Computed values

GGA-PBEsol gives a (110) film of MgMnRhPt (about 9 Å thick, with Zn for the outermost Mg) a density of states within about 0.2 eV of the Fermi level of 0.707 states/eV per atom, a spin polarisation near the Fermi level of 31.00 % and a largest spin moment on one atom of 3.944 μB.
GGA-PBEsol gives ordered InP0.75Sb0.25 (space group Amm2, No. 38) a calculated gap between filled and empty levels of 0.000 eV.
MACE-MPA-0 (machine-learned potential) predicts that In3AlP2Sb2 (space group Cmm2, No. 35) has a transverse speed of sound in a polycrystal of 2.162 km/s and an elastic Debye temperature of 233.7 K.
r²SCAN gives the (100) surface of Sr2SnSb2 (space group P4/mbm) (8.2 Å film) a surface energy of 0.49 J/m2.